First-principles data

r2SCAN run on RuTi2 [#69] finished: ρ = 7.157 g/cc, average nearest-neighbor distance = 2.645 Å, mean interatomic distance between titanium and its 14 nearest neighbouring atoms = 2.896 Å